Computed values

compound	symmetry	method	remark	result
triclinic BaLaZnNbO6	P1	r2SCAN	signs depend on the cell's orientation	piezoelectric tensor component e31 -0.13 C/m²; piezoelectric tensor component e32 -0.61 C/m²; piezoelectric tensor component e33 -1.45 C/m²; piezoelectric tensor component e34 0.59 C/m²; piezoelectric tensor component e35 0.01 C/m²; piezoelectric tensor component e36 0.08 C/m²
hexagonal LiBrO4·3H2O	P63mc	r2SCAN+rVV10 and r2SCAN	signs depend on the cell's orientation	piezoelectric tensor component e15 0.01 C/m²; piezoelectric tensor component e31 -0.06 C/m²; piezoelectric tensor component e33 -0.13 C/m²
orthorhombic RbNbB2O6	Pmn21	r2SCAN	signs depend on the cell's orientation	piezoelectric tensor component e15 0.10 C/m²; piezoelectric tensor component e24 -0.04 C/m²; piezoelectric tensor component e31 0.57 C/m²; piezoelectric tensor component e32 0.14 C/m²; piezoelectric tensor component e33 0.00 C/m²
tetragonal MgGa2SnAs4	I-42m	r2SCAN+rVV10 and r2SCAN	signs depend on the cell's orientation	piezoelectric tensor component e14 -0.03 C/m²; piezoelectric tensor component e36 -0.11 C/m²
tetragonal Cu2GaAlSe4	I-42m	r2SCAN	signs depend on the cell's orientation	piezoelectric tensor component e14 0.01 C/m²; piezoelectric tensor component e36 0.03 C/m²
cubic TbPtSb	F-43m	r2SCAN	signs depend on the cell's orientation	piezoelectric tensor component e14 0.33 C/m²
MgGaAlTe2Se2	P1	r2SCAN+rVV10 and r2SCAN	signs depend on the cell's orientation	piezoelectric tensor component e11 -0.04 C/m²; piezoelectric tensor component e12 -0.01 C/m²; piezoelectric tensor component e13 -0.05 C/m²; piezoelectric tensor component e14 0.10 C/m²; piezoelectric tensor component e15 0.02 C/m²; piezoelectric tensor component e16 -0.01 C/m²
RbFe(HPO3)2	P63mc	r2SCAN+U and HSE06	signs depend on the cell's orientation	piezoelectric tensor component e15 0.16 C/m²; piezoelectric tensor component e31 0.01 C/m²; piezoelectric tensor component e33 0.28 C/m²
chalcopyrite GaAlP2	-	r2SCAN	signs depend on the cell's orientation	piezoelectric tensor component e14 -0.07 C/m²; piezoelectric tensor component e36 -0.07 C/m²
rhombohedral MgCo2F6	R3	r2SCAN+U and PBEsol+U	signs depend on the cell's orientation	piezoelectric tensor component e11 0.00 C/m²; piezoelectric tensor component e14 0.09 C/m²; piezoelectric tensor component e15 0.06 C/m²; piezoelectric tensor component e22 0.06 C/m²; piezoelectric tensor component e31 0.02 C/m²; piezoelectric tensor component e33 -0.02 C/m²
Gd3CuSnS7	P63	r2SCAN and HSE06	signs depend on the cell's orientation	piezoelectric tensor component e14 0.06 C/m²; piezoelectric tensor component e15 0.17 C/m²; piezoelectric tensor component e31 0.13 C/m²; piezoelectric tensor component e33 -1.00 C/m²
RuGe4P4	P1	r2SCAN	signs depend on the cell's orientation	piezoelectric tensor component e11 0.24 C/m²; piezoelectric tensor component e12 0.09 C/m²; piezoelectric tensor component e13 -0.02 C/m²; piezoelectric tensor component e14 0.06 C/m²; piezoelectric tensor component e15 0.02 C/m²; piezoelectric tensor component e16 -0.04 C/m²
orthorhombic Na2HPO3·5H2O	Pmn21	r2SCAN+rVV10 and r2SCAN	signs depend on the cell's orientation	piezoelectric tensor component e15 -0.01 C/m²; piezoelectric tensor component e24 0.15 C/m²; piezoelectric tensor component e31 0.01 C/m²; piezoelectric tensor component e32 0.11 C/m²; piezoelectric tensor component e33 0.17 C/m²
triclinic ZnInGaTeSe3	P1	r2SCAN+rVV10 and r2SCAN	signs depend on the cell's orientation	piezoelectric tensor component e31 0.04 C/m²; piezoelectric tensor component e32 -0.05 C/m²; piezoelectric tensor component e33 0.00 C/m²; piezoelectric tensor component e34 0.02 C/m²; piezoelectric tensor component e35 0.03 C/m²; piezoelectric tensor component e36 -0.18 C/m²
hexagonal Ca2V3O8	P63	r2SCAN+U and HSE06	signs depend on the cell's orientation	piezoelectric tensor component e14 -1.31 C/m²; piezoelectric tensor component e15 0.41 C/m²; piezoelectric tensor component e31 0.37 C/m²; piezoelectric tensor component e33 0.28 C/m²
rhombohedral Mg3In2S6	R3	r2SCAN+rVV10 and r2SCAN	signs depend on the cell's orientation	piezoelectric tensor component e11 -0.01 C/m²; piezoelectric tensor component e14 0.03 C/m²; piezoelectric tensor component e15 -0.18 C/m²; piezoelectric tensor component e22 0.00 C/m²; piezoelectric tensor component e31 -0.33 C/m²; piezoelectric tensor component e33 0.66 C/m²
tetragonal Ga2TeS2	I41md	r2SCAN+rVV10 and r2SCAN	signs depend on the cell's orientation	piezoelectric tensor component e15 -0.02 C/m²; piezoelectric tensor component e31 -0.10 C/m²; piezoelectric tensor component e33 0.10 C/m²
monoclinic NbIrSe4	Cm	r2SCAN+rVV10 and r2SCAN	signs depend on the cell's orientation	piezoelectric tensor component e11 -0.07 C/m²; piezoelectric tensor component e12 -0.05 C/m²; piezoelectric tensor component e13 0.23 C/m²; piezoelectric tensor component e15 -0.03 C/m²; piezoelectric tensor component e24 0.47 C/m²; piezoelectric tensor component e26 -0.38 C/m²
wurtz-kesterite Ag2FeSiS4	-	r2SCAN and HSE06	signs depend on the cell's orientation	piezoelectric tensor component e31 0.08 C/m²; piezoelectric tensor component e32 -0.07 C/m²; piezoelectric tensor component e33 -0.03 C/m²; piezoelectric tensor component e35 0.16 C/m²
3R-molybdenum diselenide	-	r2SCAN+rVV10 and r2SCAN	signs depend on the cell's orientation	piezoelectric tensor component e15 0.04 C/m²; piezoelectric tensor component e22 -0.54 C/m²; piezoelectric tensor component e31 0.00 C/m²; piezoelectric tensor component e33 0.09 C/m²
C3H5NO2SZn	P212121	r2SCAN+rVV10 and r2SCAN	signs depend on the cell's orientation	piezoelectric tensor component e14 0.14 C/m²; piezoelectric tensor component e25 -0.01 C/m²; piezoelectric tensor component e36 -0.11 C/m²
BiSbTe2S	R3m	r2SCAN+rVV10 and r2SCAN	signs depend on the cell's orientation	piezoelectric tensor component e15 0.08 C/m²; piezoelectric tensor component e22 -0.23 C/m²; piezoelectric tensor component e31 0.00 C/m²; piezoelectric tensor component e33 0.18 C/m²
VMoO5	Cm	r2SCAN+U and HSE06	signs depend on the cell's orientation	piezoelectric tensor component e31 -0.64 C/m²; piezoelectric tensor component e32 0.27 C/m²; piezoelectric tensor component e33 -0.69 C/m²; piezoelectric tensor component e35 0.47 C/m²
Ag3TaS4	P-43m	r2SCAN+rVV10 and r2SCAN	signs depend on the cell's orientation	piezoelectric tensor component e14 -0.03 C/m²